First-principles data

diamond(111) with H on all top C atoms, one apiece, etch step (*C)3CH + Br(g) → (*C)3C• + HBr(g) (Br• taking H), 0.88 nm² supercell by HSE06-D3(BJ)//r2SCAN+rVV10 (remark: this method missed its lab check on barriers; its electronic state is in doubt; no saddle was found; semilocal DFT tends to lower or remove radicals' barriers; the gas has taken charge in one state, which semilocal DFT tends to put too low) => intrinsic activation energy (relative to the adsorbed reactant) 1.16 eV
α-cristobalite SiO2(101) with 4.9 single silanols per nm², reaction O-GaEt2* + H2 → O-GaHEt* + C2H6 (co-reactant's ligand exchange; following O-H* + GaEt3 → O-GaEt2* + C2H6; the grafted Ga is bonded to one O and one OH of the surface), 1.63 nm² cell by transition-state theory on HSE06-D3(BJ)//r2SCAN+rVV10 (remark: r2SCAN+rVV10 missed its lab check on barriers) => log10 of the barrier-crossing rate in s⁻¹ per vacant site from the gas phase at 100 °C and 1 Torr -19.0, log10 of the barrier-crossing rate in s⁻¹ per vacant site from the gas phase at 200 °C and 1 Torr -14.0, log10 of the barrier-crossing rate in s⁻¹ per vacant site from the gas phase at 300 °C and 1 Torr -10.8, log10 of the barrier-crossing rate in s⁻¹ per vacant site from the gas phase at 400 °C and 1 Torr -8.5
polar orthorhombic hafnium dioxide (Pca2_1), complex of a tantalum dopant on a hafnium site and interstitial hydrogen (Ta(Hf)–H(i)), charge -2, C1 symmetry, local vibrational mode: the 2nd highest of 3 by RPBE at r2SCAN's lattice => wave number within the harmonic approximation 1307 cm^-1
second transition state in the aqueous cleavage of the Si-O bond of SiF2-O in the ring SiF2O(SiH2O) (a cluster model of strained SiO2) by H3PO4, 3 further explicit waters, etchant at 1 mol/L, associative path; at this point: 2 H transfers by ωB97M-V/SMD//B3LYP-D4 => Wiberg bond index of the Si–O bond to the leaving group 0.58, central Si atomic charge (IAO) 1.97 e, IAO charge on the leaving O -1.06 e
the aqueous cleavage of the Si-N bond of Si(OH)3-NHSiH3 (a cluster model of silicon nitride) by acid hydrolysis with H3O⁺, no further explicit waters, etchant at 1 mol/L, associative path by ωB97M-V/C-PCM//B3LYP-D4 (remark: this method missed its lab check; the change with temperature is unreliable; with so few waters the barrier may be far off; ωB97M-V's Si-N barriers are far below those from measured etch rates) => log10 k (Eyring, per bond, k in s⁻¹, 80 °C, 1 M etchant) 4.2, log10 k (Eyring, per bond, k in s⁻¹, 160 °C, 1 M etchant) 5.8
tungsten-doped α-Ga2O3 (R-3c), 3.12% Ga-site substitution, 1.3×10²¹ cm⁻³, neutral-dopant supercell, cell held at the pristine r2SCAN lattice, point symmetry 3 at the site, spin-orbit coupling omitted by TASK on r2SCAN geometries (remark: not checked against measurements; other states lie between the host-like edges) => calculated ΔEg on doping (host-like band edges) 0.113 eV
dinickel silicide (Pnma), interstitial niobium (Nb(i)) by optB86b-vdW on r2SCAN geometries (remark: not checked against measurements; the whole cell distorts, so it may depend on the cell's size; it pushes an atom of Ni off its site) => solution energy of Nb relative to bulk Nb 3.46 eV
Si0.5Ge0.5(100)-(2×1) slab whose dimer atoms each carry one H, surface Si atom (bonded to H, Si and Ge, and to Cl of the adsorbate; 0.1 Å below the adsorbate-free surface's top heavy atom) beside reacted InCl3 (inserted into a surface Ge-Si bond), surface coverage 0.82 nm⁻² by r2SCAN on r2SCAN+rVV10 geometries (remark: one random arrangement of the alloy; other products may be lower) => Bader atomic charge q(Si) in the electronic ground state 1.21 e, Bader charge of Si with the core hole (hole charge included) 0.35 e
ordered Hf0.5Zr0.5O2 (Pc), yttrium dopant on a hafnium site (YHf), polar orthorhombic phase, Hf and Zr in alternate (001) planes, charge +1, spin 1, about C1 symmetry, nucleus: O with 2 Zr at 2.06 to 2.36 Å, 1 Hf at 2.17 Å and 1 O at 2.29 Å, 2.8 Å from the atom with the most spin by HSE06 (remark: a lower, rearranged state exists; the defect's images may have set the spin's place) => principal component of A(¹⁷O) with the smallest absolute value 7.78 MHz, oxygen-17 hyperfine interaction tensor eigenvalue with the middle absolute value 8.70 MHz, oxygen-17 hyperfine interaction tensor eigenvalue farthest from zero -89.2 MHz, core spin-polarisation contribution to A_iso(¹⁷O) 28.0 MHz
Ga-O bond-breaking step in the aqueous H3PO4 etching of In, Ga, Zn or Sn oxide (e.g. IGZO or ITO, modeled by the Ga(OH)2(H2O)-OZn(OH)(H2O)2 cluster), extra explicit H2O: 3, etchant: 1 mol/L, pathway: direct, no adduct by LC-ωPBE-D3(BJ)/SMD//B3LYP-D4 (remark: this method missed its lab check; includes the metal's uptake of water; the metal may hold too few waters; forms with a further bridge, which can be much lower, were left out) => ΔG of the reactant complex vs. separated reactants (25 °C) -51.0 kJ mol⁻¹, relative free energy of the transition state with respect to the separated reactants, one Ga-O bond forms, another Ga-O bond breaks and H transfers, 25 °C -9.4 kJ mol⁻¹, Gibbs energy ΔG of the post-reactive complex relative to the reactants at infinite separation (25 °C) -60.1 kJ mol⁻¹
non-crystalline Ga-Zn oxide of metal composition Ga:Zn = 2:1, O atom (bonded to 3 Ga; 3.31 Å from the defect) at an O vacancy (charge +2; the missing O was bonded to 2 Ga and 1 Zn; nearest metals Ga at 2.1 Å, Zn at 2.1 Å, Ga at 2.5 Å, Zn at 2.8 Å and Ga at 3.1 Å) by LAK on r2SCAN geometries (remark: such values missed their lab check; a learned potential made the glass; includes a lasting rearrangement of the glass) => C_Q (e²qQ/h) of ¹⁷O 4.33 MHz
hexagonal boron nitride, beryllium dopant on a boron site (BeB), at the measured lattice, charge 0, spin 1/2, about C2v symmetry, nucleus: N with 3 B at 1.44 to 1.45 Å, 2.45 Å from the atom with the most spin, mean of 2 alike by r2SCAN on HSE06 geometries => ¹⁴N NQCC -0.51 MHz, net spin within the atom's Voronoi cell 0.044 electrons
amorphous In-Zn oxide (In:Zn = 5:1), Zn atom (bonded to 4 O; 2.46 Å from the defect) at interstitial H (charge -1; as H on metal; nearest metals Zn at 1.7 Å, In at 2.0 Å, Zn at 2.5 Å, Zn at 3.2 Å and In at 3.3 Å) by LAK on r2SCAN geometries (remark: such values missed their lab check; a learned potential made the glass; usually not the lowest form at this charge) => QCC C_Q for Zn-67 -18.4 MHz
MgZnO2 (Pmc21), interstitial F, an ordered alloy by HSE06 (remark: a lower state may be missing; the guest may have taken a host atom's site; the host's gap may be too narrow; this method missed its lab check) => charge-state transition level (+1/-1) referenced to the VBM 1.65 eV, charge-state transition level (+1/-1) under the CBM 2.21 eV
adsorbate-free 4H-SiC(11-20) surface, surface Si atom (bonded to 3 C, and to N of the adsorbate; level with the adsorbate-free surface's top heavy atom) beside intact adsorbed SiMe3(NMe2), surface coverage 0.93 nm⁻² by HSE06 ΔSCF on r2SCAN+rVV10 geometries (remark: its lab check passed, but had no case like this; at best metastable, as a reacted form is lower) => BE(Si 2p3/2) relative to E_vac of the surface prior to adsorption (single-line experimental calibration) 105.83 eV, XPS chemical shift of Si 2p3/2 from the substrate component 0.27 eV
Ge (Fd-3m), In on Ge's site at the perfect screw dislocation, Burgers vector 1/2⟨110⟩, line along ⟨110⟩, core structure: glide set, reconstructed with a double period, one defect per 16.1 Å of line by r²SCAN => nearest-neighbour distance of In in the bulk, charge state -1 2.56 Å, net charge on the indium atom from Löwdin population analysis, for the bulk defect with total charge -1 0.05 e
gaseous Ir(EtCp)(CO)2, name: dicarbonyl(ethylcyclopentadienyl)iridium by binary-encounter-Bethe (BEB) theory on G0W0 levels//ωB97X-D3(BJ) (remark: not checked against measurements) => electron-impact TICS at 50 eV 28.4 Å², electron-impact TICS at 70 eV 30.2 Å², electron-impact TICS at 100 eV 29.6 Å², electron-impact TICS at 200 eV 23.8 Å², electron-impact TICS at 500 eV 14.2 Å², electron-impact TICS at 1000 eV 8.63 Å²
zincblende indium(III) phosphide, interstitial zirconium diffusion, path: the lowest for long-range travel, charge +4 by HSE06 => migration barrier 2.51 eV
HfSe2-supported ZrSSe layer (Se-Zr-S bottom to top) in AbC AbC registry, registry given bottom first, anions in caps, strained to a shared lattice constant a by rev-vdW-DF2 (remark: not checked against measurements) => electrostatic potential offset between vacuum plateaus (top minus bottom) -7.3 mV, interlayer shear mode frequency in the rigid-layer approximation 18.4 cm^-1, rigid-layer LBM frequency 33.1 cm^-1
2D MoS2 (one monolayer thick) after uptake of 8.6 F atoms per nm², 1.40 nm² supercell by r2SCAN+rVV10 (remark: a rebuilt layer, which a real surface needn't reach) => mean bond length before surface treatment for the retained back bonds to sulfur of a lifted surface molybdenum atom binding 5 added F 2.403 Å, avg. Mo–S backbond length, post-modification (intact bonds only, raised surface Mo with 5 added F attached) 2.480 Å
Ru(acac)3* -> Ru(CH3C(O)CHC(CH2)O)(acac)2* + H* on Ru(0001), C2H5 precoverage 3.1 per nm², 1.59 nm² cell, acac: acetylacetonate by harmonic transition-state theory on RPBE//rev-vdW-DF2 (remark: may be too fast, as any rise to the separated fragments isn't counted; the reactant is unbound in this method, so this means little) => log10(kf/s⁻¹) at 200 °C 7.3, log10(kf/s⁻¹) at 300 °C 8.3, log10(kf/s⁻¹) at 400 °C 9.0
Cu in place of one N atom in the top plane of the TiN(100) surface, Cu relaxes off the site by r2SCAN+rVV10 on rescaled rev-vdW-DF2 geometries (remark: the same calculation in rev-vdW-DF2 missed its lab check on pure metals; reference state: run without spin, though it may be magnetic) => segregation energy relative to the equivalent site 4.3 Å below the surface (negative if this site is favored) -2.67 eV
La atom dissolved interstitially in amorphous Ta40W35Si25, initially placed in the largest voids and relaxed, averaged over sites by r²SCAN (remark: not checked against measurements; a learned potential made the glass; the glass settled further at some sites) => E_sol (ref. bulk La) 3.00 eV
beta-Ga2O3 (C2/m), Al on Ga's site next to Li on Ga's site, charge +1, spin 3/2, on the Ga site with 4 O at a mean 1.84 Å and the Ga site with 6 O at a mean 2.00 Å, about C1 symmetry, nucleus: Ga with 4 O at 1.82 to 1.89 Å, 3.64 Å from the atom with the most spin by HSE06 (remark: the ground state is unsure; the isotropic part lacks core polarization) => A_iso(⁶⁹Ga) -26.2 MHz, Ga-69 dipolar hyperfine constant A_dip (A∥ = A_iso + 2A_dip) 0.41 MHz